DFT results

We ran r2SCAN on rhombohedral iridium selenide Ir3Se8 (R-3) and found that its chroma in the L*a*b* color space is 2, its CIE L* is 72.7, its a* value is -2, its yellowness (b*) is 0.0, its E_p,mid/E_p,max of the three principal plasma energies is 1 and its α_sol (flat surface) is 59 %. When Zr3Fe2Si3 (Cmcm) is calculated with r2SCAN, the chroma in the L*a*b* color space is 2, the CIE L* is 74.7, the a* value is 0.00, the yellowness (b*) is 2, the lowest principal plasma energy is 1.48 eV and the E_p,mid/E_p,max of the three principal plasma energies is 0.95. We ran r2SCAN on hexagonal Co2Ge (P63/mmc) and found that its chroma in the L*a*b* color space is 5, its CIE L* is 76, its a* value is 2, its yellowness (b*) is 5, its lowest principal plasma energy is 1.86 eV and its E_p,mid/E_p,max of the three principal plasma energies is 0.79. We ran r2SCAN on La4Os6O19 (I23) and found that its chroma in the L*a*b* color space is 13, its CIE L* is 49, its a* value is 2, its yellowness (b*) is -13, its α_sol (flat surface) is 76 % and its visible light transmission (VLT) at 10 nm film thickness is 83 %. When rhombohedral GeVO2 (R-3m) is calculated with r2SCAN, the chroma in the L*a*b* color space is 7, the CIE L* is 82.6, the a* value is -1, the yellowness (b*) is 7, the lowest principal plasma energy is 0.70 eV and the E_p,mid/E_p,max of the three principal plasma energies is 0.98. We ran r2SCAN on A15 Ti3Hg (Pm-3n) and found that its chroma in the L*a*b* color space is 9, its CIE L* is 82, its a* value is 0.00, its yellowness (b*) is 9, its lowest principal plasma energy is 2.19 eV and its E_p,mid/E_p,max of the three principal plasma energies is 0.93. When cubic indium niobium nitride InNb3N4 (Pm-3m) is calculated with r2SCAN, the chroma in the L*a*b* color space is 30, the CIE L* is 90, the a* value is -3, the yellowness (b*) is 29, the lowest principal plasma energy is 5.46 eV and the E_p,mid/E_p,max of the three principal plasma energies is 1. When Fe5Ir4 (I4/mmm) is calculated with r2SCAN, the chroma in the L*a*b* color space is 0.0, the CIE L* is 85, the a* value is 0.00, the yellowness (b*) is 0.0, the lowest principal plasma energy is 2.34 eV and the E_p,mid/E_p,max of the three principal plasma energies is 0.93. When antiperovskite Mn3PtN (Pm-3m) is calculated with r2SCAN, the chroma in the L*a*b* color space is 4, the CIE L* is 77.3, the a* value is 2, the yellowness (b*) is 4, the lowest principal plasma energy is 1.07 eV and the E_p,mid/E_p,max of the three principal plasma energies is 1. We ran r2SCAN on trigonal Ti-Ir-Al compound TiIr3Al2 (P-3m1) and found that its chroma in the L*a*b* color space is 2, its CIE L* is 72, its a* value is 2, its yellowness (b*) is -1, its lowest principal plasma energy is 1.31 eV and its E_p,mid/E_p,max of the three principal plasma energies is 0.96. We ran r2SCAN on SmZrSn (P4/nmm) and found that its chroma in the L*a*b* color space is 3, its CIE L* is 75.6, its a* value is -1, its yellowness (b*) is 2, its lowest principal plasma energy is 1.27 eV and its E_p,mid/E_p,max of the three principal plasma energies is 0.62. When Cr2AlB2 (Cmmm) is calculated with r2SCAN, the chroma in the L*a*b* color space is 7, the CIE L* is 79, the a* value is -1, the yellowness (b*) is 7, the lowest principal plasma energy is 1.09 eV and the E_p,mid/E_p,max of the three principal plasma energies is 0.53. When UNiZn (P-62m) is calculated with r2SCAN, the chroma in the L*a*b* color space is 3, the CIE L* is 80.3, the a* value is 0.00, the yellowness (b*) is 3, the lowest principal plasma energy is 1.71 eV and the E_p,mid/E_p,max of the three principal plasma energies is 0.92. We ran r2SCAN+rVV10 on tetragonal scandium titanium arsenide ScTiAs (P4/nmm) and found that its chroma in the L*a*b* color space is 2, its CIE L* is 72, its a* value is 0.00, its yellowness (b*) is 2, its lowest principal plasma energy is 1.80 eV and its E_p,mid/E_p,max of the three principal plasma energies is 0.92. When Mn6Ni16Si7 G-phase is calculated with r2SCAN, the chroma in the L*a*b* color space is 3, the CIE L* is 79, the a* value is 0.00, the yellowness (b*) is 3, the lowest principal plasma energy is 1.68 eV and the E_p,mid/E_p,max of the three principal plasma energies is 1. We ran r2SCAN on cubic calcium iridium oxide Ca5Ir6O18 (Im-3) and found that its chroma in the L*a*b* color space is 7, its CIE L* is 52, its a* value is 3, its yellowness (b*) is -6, its α_sol (flat surface) is 75 % and its visible light transmission (VLT) at 10 nm film thickness is 69 %.